Calculated properties

Within GGA-PBEsol, H at the Σ17 (530)[001] STGB in bcc Mo (one solute atom per 0.87 nm²) (remark: only its sign in r2SCAN was checked against measurements) is found to have a Rice-Wang change in the work of separation per solute atom (negative if embrittling) (solute at its most stable site on either fracture surface) of -0.53 eV.